DFT results

When Ta4Rh5 in I4/mmm, tetragonal is calculated with DFT (PBEsol), the theoretical band-gap energy is 0.00 eV. When YScAu2Ga2(11-20) surface in P-3m1, trigonal (4.4 Å film) is calculated with optB88-vdW, the theoretical band-gap energy is 0.00 eV.